Simulation summary

| compound | case | theory | remark | result |
|---|---|---|---|---|
| amorphous In-Ga-Zn oxide (In:Ga:Zn = 1:3:2) | O atom (bonded to 1 In, 1 Ga and 1 Zn; 3.56 Å from the defect) at interstitial H (charge +1; as a hydroxyl; nearest metals Zn at 2.2 Å, Zn at 2.4 Å, Ga at 2.4 Å, Zn at 2.5 Å and Zn at 2.5 Å) | LAK on r2SCAN geometries | such values missed their lab check; a learned potential made the glass | quadrupole coupling C_Q of ¹⁷O 4.77 MHz |
| amorphous InGaZnO4 of low density (5.24 g/cm³) | O atom (bonded to 2 In and 1 Zn; 3.30 Å from the defect) at an O vacancy (charge 0; the missing O was bonded to 3 In and 1 Zn; nearest metals In at 1.5 Å, In at 2.0 Å, Zn at 2.8 Å, In at 2.8 Å and In at 3.3 Å) | LAK on r2SCAN geometries | such values missed their lab check; a learned potential made the glass | quadrupole coupling C_Q of ¹⁷O 4.04 MHz |
| In-Ga-Zn oxide (amorphous, 1:1:4 metal atomic ratio) | O atom (bonded to 1 In and 3 Zn at 1.91 to 2.18 Å), defect-free, melt-quenched sample 3 | r2SCAN with semicore states | such values missed their lab check; a learned potential made the glass | quadrupole coupling C_Q of ¹⁷O 2.04 MHz |
| amorphous In-Ga-Zn oxide (In:Ga:Zn = 2:1:1) | O atom (bonded to 4 In; 3.97 Å from the defect) at interstitial H (charge -1; as a hydroxyl; nearest metals Ga at 2.4 Å, In at 2.7 Å, In at 2.9 Å, Zn at 2.9 Å and In at 3.1 Å) | DFT-r2SCAN | such values missed their lab check; a learned potential made the glass; the structure isn't a minimum in HSE06; it may ionize in a larger cell; metals trap two of the electrons, and in HSE06 such forms are almost never as stable as charge +1; includes a lasting rearrangement of the glass | quadrupole coupling C_Q of ¹⁷O 2.30 MHz; field-gradient asymmetry η 0.73 |
| amorphous Ga-Zn mixed oxide with a molar Ga-to-Zn ratio of 1:2 | O atom (bonded to 1 Ga and 3 Zn; 2.84 Å from the defect) at an O vacancy holding one H (charge -1; as H on metal; the missing O was bonded to 2 Ga and 1 Zn; nearest metals Ga at 1.6 Å, Ga at 1.7 Å, Zn at 2.1 Å, Zn at 2.6 Å and Zn at 3.5 Å) | DFT-r2SCAN | such values missed their lab check; a learned potential made the glass; metals trap two of the electrons, and in HSE06 such forms are almost never as stable as charge +1 | quadrupole coupling C_Q of ¹⁷O 1.77 MHz; field-gradient asymmetry η 0.66 |
| In-Ga-Zn oxide (amorphous, 1:3:6 metal atomic ratio) | O atom (bonded to 1 In and 2 Zn at 1.95 to 2.03 Å), defect-free, melt-quenched sample 4 | HSE06 on r2SCAN geometries | such values missed their lab check; a learned potential made the glass | quadrupole coupling C_Q of ¹⁷O 6.22 MHz |
| amorphous In-Ga-Zn oxide (In:Ga:Zn = 2:2:1) | O atom (bonded to 1 In, 1 Ga and 2 Zn at 1.96 to 2.11 Å), defect-free, quenched sample 7 | r2SCAN with semicore states | such values missed their lab check; a learned potential made the glass | quadrupole coupling C_Q of ¹⁷O -1.58 MHz |
| amorphous In-Ga-Zn oxide (In:Ga:Zn = 10:1:1) | O atom (bonded to 1 In and 2 Ga; 3.41 Å from the defect) at an O vacancy holding two H (charge +2; as one H on metal and a hydroxyl; the missing O was bonded to 3 In; nearest metals In at 1.8 Å, In at 2.3 Å, In at 2.3 Å, In at 3.2 Å and In at 3.6 Å) | LAK on r2SCAN geometries | such values missed their lab check; a learned potential made the glass | quadrupole coupling C_Q of ¹⁷O 5.07 MHz |
| In-Ga-Zn oxide (amorphous, 4:2:3 metal atomic ratio) | O atom (bonded to 2 Ga and 1 Zn; 2.62 Å from the defect) at an O vacancy (charge 0; the missing O was bonded to 2 In and 1 Ga; nearest metals Ga at 1.4 Å, In at 1.8 Å, In at 2.3 Å, Zn at 2.7 Å and Zn at 3.4 Å) | DFT-r2SCAN | such values missed their lab check; a learned potential made the glass | quadrupole coupling C_Q of ¹⁷O 3.06 MHz; field-gradient asymmetry η 0.73 |
| In-Ga-Zn oxide (amorphous, 1:1:2 metal atomic ratio) | O atom (bonded to 4 Zn at 1.93 to 2.04 Å), defect-free, melt-quenched sample 5 | LAK on r2SCAN geometries | such values missed their lab check; a learned potential made the glass | quadrupole coupling C_Q of ¹⁷O 1.54 MHz |
| In-Ga-Zn oxide (amorphous, 3:1:2 metal atomic ratio) | O atom (bonded to 3 In and 1 Zn; 3.88 Å from the defect) at interstitial H (charge -1; as a hydroxyl; nearest metals Zn at 2.3 Å, In at 2.4 Å, In at 2.7 Å, In at 2.8 Å and In at 3.0 Å) | LAK on r2SCAN geometries | such values missed their lab check; a learned potential made the glass; metals trap two of the electrons, and in HSE06 such forms are almost never as stable as charge +1; includes a lasting rearrangement of the glass | quadrupole coupling C_Q of ¹⁷O -1.97 MHz |
| In-Ga-Zn oxide (amorphous, 3:2:1 metal atomic ratio) | O atom (bonded to 2 In and 1 Ga; 3.81 Å from the defect) at interstitial H (charge +1; as a hydroxyl; nearest metals Ga at 2.4 Å, Ga at 2.7 Å, In at 2.8 Å, Ga at 3.1 Å and Ga at 3.4 Å) | HSE06 on r2SCAN geometries | such values missed their lab check; a learned potential made the glass | quadrupole coupling C_Q of ¹⁷O 5.60 MHz |
| a-In2O3 | O atom (bonded to 4 In; 3.35 Å from the defect) at interstitial H (charge -1; as H on metal; nearest metals In at 1.8 Å, In at 1.9 Å, In at 3.2 Å, In at 3.3 Å and In at 3.4 Å) | DFT-r2SCAN | such values missed their lab check; a learned potential made the glass; usually not the lowest form at this charge; includes a lasting rearrangement of the glass | quadrupole coupling C_Q of ¹⁷O -4.27 MHz; field-gradient asymmetry η 0.39 |